{"compound": "ordered ZnSe0.875Te0.125", "space_group": "R3m, No. 160", "system": "+1.5% uniaxial strain along [0001], other dimensions held", "method": "Stillinger-Weber (force field)", "energy relative to the unstrained cell [meV/atom]": 1.711, "uniaxial stress, positive in tension [GPa]": 1.558}
{"compound": "BiSbSe3", "system": "sheet, +1% biaxial strain in its plane", "method": "GGA-PBEsol", "energy relative to the unstrained cell [meV/atom]": 1.359, "mean in-plane stress, positive in tension [N/m]": 0.867}
{"compound": "3C-silicon carbide", "system": "-3% uniaxial strain along [110]", "method": "Vashishta (force field)", "energy relative to the unstrained cell [meV/atom]": 10.17, "uniaxial stress, positive in tension [GPa]": -10.53}
{"compound": "PdNi2TaTi2Ge3", "space_group": "Amm2, No. 38", "system": "-0.75% biaxial strain in the (001) plane", "method": "GGA-PBEsol", "energy relative to the unstrained cell [meV/atom]": 1.622, "mean in-plane stress, positive in tension [GPa]": -2.283}
{"compound": "ordered GaAs0.8Sb0.2", "space_group": "Imm2, No. 44", "system": "+1% biaxial strain in the (010) plane", "method": "GGA-PBEsol", "energy relative to the unstrained cell [meV/atom]": 1.847, "mean in-plane stress, positive in tension [GPa]": 1.348}
{"compound": "WSnO5", "space_group": "Cm, No. 8", "system": "-0.75% biaxial strain in the (001) plane", "method": "GGA-PBEsol", "energy relative to the unstrained cell [meV/atom]": 1.249, "mean in-plane stress, positive in tension [GPa]": -2.192}
{"compound": "rutile stannic oxide", "space_group": "P42/mnm, No. 136", "system": "+2.4% biaxial strain in the (110) plane", "method": "SevenNet-l3i5 (machine-learned potential)", "energy relative to the unstrained cell [meV/atom]": 19.09, "mean in-plane stress, positive in tension [GPa]": 9.619}
{"compound": "C3Si", "space_group": "P3m1, No. 156", "system": "+2.4% shear strain between [0001] and [1-100]", "method": "PET-MAD-S 1.6 (machine-learned potential)", "energy relative to the unstrained cell [meV/atom]": 3.426, "shear stress [GPa]": 5.545}
{"compound": "Nb4Te3SSe4", "system": "sheet, +3.2% uniaxial strain along a shortest lattice vector, other dimensions held", "method": "LDA", "energy relative to the unstrained cell [meV/atom]": 6.928, "uniaxial stress, positive in tension [N/m]": 2.232}
{"compound": "NbKO2S", "space_group": "P4mm, No. 99", "system": "+4.5% biaxial strain in the (001) plane, other dimensions held", "method": "MACE-MPA-0 (machine-learned potential)", "energy relative to the unstrained cell [meV/atom]": 49.15, "mean in-plane stress, positive in tension [GPa]": 8.377}
{"compound": "Ag2MgGeTe4", "space_group": "I-4, No. 82", "system": "-2.4% biaxial strain in the (001) plane", "method": "GGA-PBEsol", "energy relative to the unstrained cell [meV/atom]": 4.920, "mean in-plane stress, positive in tension [GPa]": -1.066}
{"compound": "Ag2Na3F5", "space_group": "Immm, No. 71", "system": "+1% uniaxial strain along [001]", "method": "PET-MAD-S 1.6 (machine-learned potential)", "energy relative to the unstrained cell [meV/atom]": 0.190, "uniaxial stress, positive in tension [GPa]": 0.445}